With HSE06+BSE, we obtain for CdSc2GeO5 in P3m1, trigonal (lattice fixed to that of Sc2ZnGeO5) a 589 nm reflectivity of 20.59 % and a RI at 589 nm of 2.661.
Calculations on Ga2Al3P2As3 in Cm, monoclinic with DFT (PBEsol) yield a mean Al-site bond distance (CN = 4) of 2.419 Å.
Calculations on NiAs-type ScTe in P63/mmc (-2.4% uniaxial strain along [11-20]) with r2SCAN meta-GGA (remark: doubtful) yield a strain-induced change in total energy of 3.136 meV/atom.
With HISS+SOC, we obtain for Al3Cu5Ni4 in P3m1, trigonal a N(E) within ~0.4 eV of E_F of 0.289 states/eV per atom.
With PET-OMat-S (machine-learned potential), we obtain for Si3GeSn2 in P3m1 (-1% biaxial strain in the (0001) plane) a strain-induced change in total energy of 1.728 meV/atom and a mean biaxial stress (tension positive) of -1.101 GPa.
Calculations on USiS in P4/nmm, tetragonal (+1.6% equibiaxial strain in (001)) with TM yield a calculated VBM–CBM gap of 0.00 eV.
With optB88-vdW, we obtain for Zn2GaIn in Pmma a N(E) within ~0.2 eV of E_F of 0.338 states/eV per atom.
Calculations on AlScSi2 in P-3m1, trigonal (lattice fixed to that of YAlSi2) with LDA (VWN) yield a N(E) within ~0.2 eV of E_F of 0.335 states/eV per atom.
With r2SCAN meta-GGA, we obtain for Lu5CSe4 in I4/m a bulk modulus B_0 of 89 GPa.
Calculations on CsCl-type InRh (+0.5% equibiaxial strain in (110)) with HSE06 hybrid DFT yield a calculated VBM–CBM gap of 0.00 eV.
With DFT (PBEsol), we obtain for ZnHg2CdTe4 in P-4m2, tetragonal an elastic stiffness c44 of 21.73 GPa, a Poisson's ratio (Hill) of 0.340, a longitudinal wave speed c_L in a polycrystal of 3.042 km/s, a transverse sound velocity v_t of the polycrystalline aggregate of 1.497 km/s and a θ_D from elastic constants of 156.5 K.
Calculations on MgMnSe2 in P-4m2 with DFT (PBEsol) yield a calculated VBM–CBM gap of 0.76 eV.